Calculated properties

1. clean (1̄11)-oriented slab of monoclinic ZrO₂, top Zr atom (originally bonded to 6 O) carrying 1 tfac (the surface has 1 H on its O atoms; tfac = trifluoroacetylacetonate), 1.33 nm² cell: r2SCAN+rVV10 Bader atomic charge of Zr 2.73 e, total Bader charge on the ligands -0.76 e, outward movement of the Zr atom 0.08 angstrom, shortest Zr-surface bond distance, d_min 2.09 angstrom, number of bonds still linking the Zr atom to the surface 6
2. β-ZrF4(100) with one added ZrF4 unit, added Zr atom (originally bonded to 6 F) carrying 4 CH3 (the surface has 4 F fewer), 1.54 nm² cell: r2SCAN+rVV10 Bader atomic charge of Zr 2.28 e, total Bader charge on the ligands -1.98 e, outward movement of the Zr atom 1.18 angstrom, shortest Zr-surface bond distance, d_min 2.19 angstrom, number of bonds still linking the Zr atom to the surface 1